First-principles data

1. MgNb2S4 (Pm): PET-OMAD, quasi-harmonic to first order (on a structure that the potential relaxed and DFT didn't) direction-averaged linear CTE at room temperature (MLIP) 10.5 ×10⁻⁶ K⁻¹, mean linear thermal expansion coefficient from 300 to 1000 K predicted by a machine-learning potential 11.6 ×10⁻⁶ K⁻¹, average Grüneisen parameter at room temperature from a machine-learning potential 1.25
2. Sr7W4O19 (C2/m, No. 12), no spin: DFT (r2SCAN) computed Eg 3.21 eV
3. Cs2CuScCl6 (Fm-3m, No. 225): r2SCAN+rVV10 volume per atom 25.7 Å3/atom
4. K6CdTe4 (P6_3mc, No. 186): DFT (r2SCAN) maximum longitudinal piezoelectric constant e33 0.38 C/m2, largest d33 over all crystal orientations 39.5 pC/N, largest g33 over all crystal orientations 457.4 mV m/N, largest shear piezoelectric strain constant 41.1 pC/N, hydrostatic piezoelectric coefficient dh 13.6 pC/N, highest piezoelectric coupling k² for thickness-longitudinal vibration 10.9 %
5. zavaritskite (bismuth oxyfluoride) (P4/nmm, No. 129): r2SCAN+rVV10 maximum phonon frequency ω_max at the Gamma point (no NAC) 541 cm^-1, Raman shift of the strongest line from 120 to 400 cm⁻¹ 174 cm^-1, Raman efficiency of the most intense line between 120 and 400 cm⁻¹ 382.1 10⁻⁹ per cm and steradian, combined scattering efficiency of all Raman peaks from 120 to 400 cm⁻¹ (longitudinal optical phonons omitted) 524.1 10⁻⁹ per cm and steradian, integrated intensity of the strongest Raman peak between 120 and 400 cm⁻¹ relative to the whole spectrum 46 %
6. BaSn2S5 (Fd-3m, No. 227): r2SCAN+rVV10 ρ_calc 3.82 g/cm³, decomposition energy (negative if stable) 78 meV per atom, E_coh per atom 4.04 eV/atom [measured: BaSn2S5 (orthorhombic): density 4.407 g/cm³ (single crystal, X-ray diffraction)]
7. Sr3Ca2SnS6 (C2/m, No. 12): DFT (r2SCAN) volume per atom 25.7 Å3/atom
8. SnB2O3F2 (P31m, No. 157): r2SCAN+rVV10 min. optical phonon freq. (Γ point) 127 cm^-1, highest Γ-point phonon frequency including LO–TO splitting 1187 cm^-1, smallest principal static dielectric constant 8.87
9. CsCuBr2 (P4/nmm, No. 129): r2SCAN+rVV10 enthalpy of formation -1.17 eV/atom
10. KBr (Pm-3m), temperature: 300: Boltzmann equation in r2SCAN+rVV10 average κ_lat (r2SCAN+vdW, 300 K) 1.48 W m⁻¹ K⁻¹ [measured: KBr (NaCl structure, Fm-3m): thermal conductivity 3.8 W/(m K) (298 K)]
11. Li2CaGe2 (I4/mmm, No. 139): r2SCAN+rVV10 ρ_calc 3.34 g/cm³, E_coh per atom 3.23 eV/atom, electronic DOS g(EF) 0.256 per eV per atom
12. SiOSe (Cmc21): r2SCAN+rVV10 magnetization M 0.00 μ_B/atom
13. K2PdH2 (I4/mmm, No. 139): hybrid DFT (HSE06) computed Eg^dir 2.01 eV
14. NaAg5Se (P4/nmm, No. 129): r2SCAN+rVV10, from the Fermi surface direction-averaged plasma frequency 4.25 eV
15. cubic rubidium selenide: an independent-particle absorption spectrum (r2SCAN+rVV10, shifted to HSE06's gap) electronic contribution to the relative permittivity at the independent-particle level 3.30, IPA birefringence Δn(0) in the static limit 0.000, index of refraction n(λ → ∞) at the independent-particle level 1.82, Abbe number Vd 10.3, polarization anisotropy of the absorption onset 0.00 eV, computed absorption onset relative to the band gap 0.35 eV
16. TlCaYSe3 (Imm2, No. 44): r2SCAN+rVV10 ρ_calc 5.75 g/cm³, decomposition energy (negative if stable) 82 meV per atom, E_coh per atom 4.60 eV/atom
17. zinc oxide (ZnO): DD-r2SCANH with spin-orbit coupling computed Eg 3.32 eV [measured: band gap 3.4 eV (wurtzite, 300 K)]
18. Li2PdCl6 (P-31m, No. 162): r2SCAN+rVV10 ρ_calc 3.13 g/cm³, E_coh per atom 2.93 eV/atom
19. Cs2LiTlF6 (P-3m1): DFT (r2SCAN) volume per atom 19.0 Å3/atom
20. Ca2NF (Fd-3m): DFT (r2SCAN) volume per atom 15.3 Å3/atom
21. LiBaSb (P6_3/mmc, No. 194): hybrid DFT (HSE06) computed Eg 1.29 eV
22. KSm2Hg2Tl (P4/mmm, No. 123): DFT (r2SCAN) decomposition energy (negative if stable) 22 meV per atom, electronic DOS g(EF) 0.60 per eV per atom
23. ScBrF2 (P4/mmm, No. 123): DFT (r2SCAN) ρ_calc 3.16 g/cm³, decomposition energy (negative if stable) 46 meV per atom, E_coh per atom 5.23 eV/atom
24. alpha-hafnium nitride iodide: DD-r2SCANH with spin-orbit coupling computed Eg 3.07 eV